[WC] PbS2 (space group Pnnm), (010) surface, 10.5 Å film: conduction band minimum below the vacuum level = 3.59 eV
[DFT (LDA)] ordered NaSe₀.₅S₀.₅ (space group P6₃mc): G_Hill = 14.26 GPa, isotropic Young's modulus in the Voigt–Reuss–Hill (VRH) scheme = 37.09 GPa, largest normal-mode wavenumber at the simulation cell's Brillouin-zone center = 331.2 1/cm, mixing energy relative to NaSe and NaS in the P63/mmc structure = 14.99 meV per atom, ν (Hill average) = 0.300, longitudinal wave velocity of the polycrystalline aggregate = 4.112 km/s
[DFT-HSE06] Ba₈Pt₃Pd₂ (space group C2/m), neutral Pd_{Pt} center (site 2 of 2), 26-atom cell, from the pure elements (remark: doubtful: it includes the strain energy of another functional's geometry): defect formation enthalpy ΔHf = 0.52 eV
[DFT-HSE06] Y₃Fe₄Ga₄ (space group I4̄2m), neutral Ga_{Fe} center, 33-atom cell, from the pure elements (remark: doubtful: it includes the strain energy of another functional's geometry): defect formation enthalpy ΔHf = -1.20 eV
[DFT-PBEsol] ZnN₆ (space group P1), neutral Agᵢ center, 28-atom cell, Zn-rich (remark: doubtful: it relaxed to a cell whose proportions differ from the given one's by over 8%): defect formation enthalpy ΔHf = 2.82 eV
[r2SCAN+SOC] Sc4Ru7Ge6 (space group Im-3m), As substituting for Ge, 1 in 12: N(E) within ~0.4 eV of EF = 0.686 states/eV per atom
[DFT-HSE06] VTaO₄ (001) surface (space group P2₁/c), 5.0 Å film: valence band maximum below the vacuum level = 6.16 eV
[r2SCAN+D3(BJ)] HfS2Cl2 (space group C2/m), sheet, 2 layers: computed bandgap energy = 2.07 eV
[DFT-HSE06] Pt4Cu3Al3 (space group P3m1), (11-20) surface, 6.2 Å film (remark: doubtful: it includes the strain energy of another functional's geometry): surface energy γ = 1.33 J m-2
[DFT (LDA)] Ti₄RhPd (101) surface (space group P4/mmm), 11.6 Å film: work function Φ = 3.02 eV
[DFT-HSE06] NiAs-type AlP (space group P63/mmc): N(E) within ~0.4 eV of EF = 0.104 states/eV per atom
[r2SCAN+rVV10] MoSnS₄ (space group Pmmn): ΔEf = -0.47 eV/atom
[mBEEF] ordered Mg₀.₅Zn₀.₅Sc (space group P4mm), neutral V_{Zn} center, 32-atom cell: N(E) within ~0.4 eV of EF = 0.976 states/eV per atom
[MS-PBEl] NaLaOsH6 (space group F-43m), Ba substituting for Na, 1 in 8 (remark: doubtful: it includes the strain energy of another functional's geometry): substitution energy E_sub = 1.05 eV
[SevenNet-l3i5 (machine-learned potential)] InAl2As3 (space group Cmc21), neutral Al vacancy, 36-atom cell, from the pure elements: defect formation enthalpy ΔHf = 2.44 eV
[DFT-HSE06] Y₃RhNi (010) surface (space group P2₁/m), 5.9 Å film: computed bandgap energy = 0.00 eV
[DFT-HSE06] Sc₃VRu₄ (110) surface (space group P4/mmm), 4.4 Å film: N(E) within ~0.2 eV of EF = 0.315 states/eV per atom
[DFT-r2SCAN] NaTmS₂O₈ (010) surface (space group P2₁/m), 6.9 Å film: magnetization M = 0.17 μB/atom
[HISS] trirutile-type Li₂GeF₆ (101) surface, 8.1 Å film: computed bandgap energy = 10.15 eV
[DFT-r2SCAN] ScTiNi₂ (110) surface (space group P4/mmm), 6.4 Å film: N(E) within ~0.2 eV of EF = 0.704 states/eV per atom
[DFT-PBEsol] YZr₂N₃ (112̄0) surface (space group P3̄m1), 9.8 Å film: work function Φ = 2.62 eV
[DFT-PBEsol] NpH₃ (space group P3̄m1), neutral V_{Np} center, 48-atom cell, H-rich: defect formation enthalpy ΔHf = 1.27 eV
[DFT-PBEsol] Ba₂MgAl₂As₄ (space group C2/m): Debye temperature from elastic constants = 272.4 K
[DFT-HSE06] Au₁₂CuIn₃ (space group P4/mmm), Sn_{In} center (site 1 of 2), 1 in 6: substitution energy E_sub = 0.58 eV